We ran r²SCAN molecular dynamics on the recoil ejection of SiO(CH3) from the surface of α-cristobalite SiO2(101) with 4.9 OCH3 per nm² (kick along the outward normal to the group SiO(CH3) as a whole, which has 3 Si-O bonds to the surface and whose Si lies 3.33 Å below the highest atom, 1.63 nm² cell at 0 K, one trajectory after a recoil of 31.68 eV) and found that its kinetic energy of the SiO(CH3) along the normal (at 49.55 fs) is 8.53 eV, its kinetic energy of the SiO(CH3) along the normal (at 58.26 fs) is 8.00 eV, its kinetic energy of the SiO(CH3) along the normal (at 67.58 fs) is 7.77 eV and its kinetic energy of the SiO(CH3) along the normal (at 77.88 fs) is 7.57 eV.